Computed values

Crystal  Space group  Case  Method  Remark  Calculated band gap [eV]
scandium technetium oxide Sc2TcO5  #15  -  DFT-r2SCAN  -  1.28
lithium oxide Li7O2  #11  -  DFT-r2SCAN  -  0.00
radium barium gold antimonide Ra2Ba4Au3Sb3  #164  -  DD-r2SCANH with spin-orbit coupling  -  1.10
Hf7Ta12Sn17 intermetallic  #69  non-spin-polarized  DFT-r2SCAN  -  0.00
thorium telluride ThTe2  #90  -  r2SCAN+rVV10  -  0.82
NiN2O2F4  #14  -  DFT-HSE06  -  2.75
Tl2TeO6  #150  -  DFT-HSE06  -  1.04
calcite-type AlBO3  -  -  DFT-HSE06  -  7.94
Ti3OsIr intermetallic  #123  non-spin-polarized  DFT-r2SCAN  -  0.00
BaZr(BO3)2  #167  -  DFT-HSE06  -  6.04
indium titanium fluoride InTiF4  #33  -  r2SCAN+U  -  2.13
calcium lanthanum gallium antimonide Ca3LaGaSb4  #29  -  DFT-r2SCAN  without spin-orbit coupling  0.22